First-principles data

[GGA-PBEsol] W2S5O [C2/m] (remark: doubtful: the cell and its end members may not have kept one structure): energy of mixing from WO3 and WS3 in the P4/nmm structure = 16.68 meV/atom
[r²SCAN] W2S3O3 [C2/m, monoclinic] (remark: doubtful: the cell and its end members may not have kept one structure): energy of mixing from WO3 and WS3 in the P4/nmm structure = 23.24 meV/atom